First-principles data

When a scandium-on-silicon substitution adjacent to an arsenic-on-silicon substitution in 4H-silicon carbide [No. 186] (4H polytype, charge +1, spin 1/2, on the hexagonal site of Si and the quasi-cubic site of Si, about Cs symmetry, nucleus: C with 4 Si at 1.87 to 1.90 Å, 2.79 Å from the atom with the most spin, mean of 2 alike) is calculated with DD-PBE0 on HSE06 geometries, the ¹³C isotropic hyperfine parameter a_iso is 14.5 MHz, the b(¹³C) (where A∥ = a + 2b) is 7.72 MHz and the spin density integrated over the atom's Voronoi cell is 0.069 electrons. We ran HSE on a magnesium-vacancy complex in cubic diamond (carbon) (charge +1, spin 3/2, about C2h symmetry, nucleus: C with 4 C at 1.53 to 1.55 Å, 2.4 Å from the atom with the most spin, mean of 2 alike) (remark: a state with opposed spins is lower; the ground state is unsure) and found that its ¹³C isotropic hyperfine parameter a_iso is 8.34 MHz, its b(¹³C) (where A∥ = a + 2b) is 1.60 MHz, its spin density integrated over the atom's Voronoi cell is 0.034 electrons, its integrated s spin density inside the atomic PAW sphere is 0.004 electrons and its PAW-sphere p spin population of the atom is 0.023 electrons. When an oxygen vacancy adjacent to a carbon-on-oxygen substitution in o-hafnium dioxide [No. 29] (charge +3, spin 1/2, on the O site with 3 Hf at a mean 2.10 Å and the O site with 4 Hf at a mean 2.18 Å, about C1 symmetry, nucleus: C with 1 O at 1.40 Å and 3 Hf at 2.20 to 2.50 Å, part of the defect and with the most spin) is calculated with DD-PBE0 on HSE06 geometries (remark: the electron may be partly the host's own), the ¹³C isotropic hyperfine parameter a_iso is 57.1 MHz, the b(¹³C) (where A∥ = a + 2b) is 61.5 MHz and the spin density integrated over the atom's Voronoi cell is 0.651 electrons. When a scandium-on-hafnium substitution adjacent to a carbon-on-oxygen substitution in ordered Hf0.5Zr0.5O2 [No. 7] (polar orthorhombic phase, Hf and Zr in alternate (001) planes, charge 0, spin 1/2, on the O site with 2 Hf and 1 Zr at a mean 2.11 Å, about C1 symmetry, nucleus: C with 1 O at 1.39 Å, 1 Hf at 2.23 Å, 1 Sc at 2.26 Å and 2 Zr at 2.36 to 2.60 Å, part of the defect and with the most spin) is calculated with PBEsol on HSE06 geometries (remark: this charge is never the stable one), the ¹³C isotropic hyperfine parameter a_iso is 33.8 MHz, the b(¹³C) (where A∥ = a + 2b) is 52.7 MHz and the spin density integrated over the atom's Voronoi cell is 0.557 electrons. When a potassium interstitial adjacent to a carbon-on-oxygen substitution in alpha-quartz silicon dioxide (charge +1, spin 1, about C1 symmetry, nucleus: C with 2 Si at 1.82 Å and 1 K at 2.75 Å, part of the defect and with the most spin) is calculated with HSE, the ¹³C isotropic hyperfine parameter a_iso is 93.0 MHz, the b(¹³C) (where A∥ = a + 2b) is -37.1 MHz, the spin density integrated over the atom's Voronoi cell is 1.684 electrons, the integrated s spin density inside the atomic PAW sphere is 0.055 electrons and the PAW-sphere p spin population of the atom is 0.808 electrons. We ran DD-PBE0 on HSE06 geometries on a nitrogen vacancy adjacent to a carbon-on-boron substitution in h-boron nitride (at the measured lattice, charge +1, spin 1/2, about C2v symmetry, nucleus: C with 2 N at 1.32 Å, part of the defect and with the most spin) and found that its ¹³C isotropic hyperfine parameter a_iso is 606 MHz, its b(¹³C) (where A∥ = a + 2b) is 54.6 MHz and its spin density integrated over the atom's Voronoi cell is 0.585 electrons.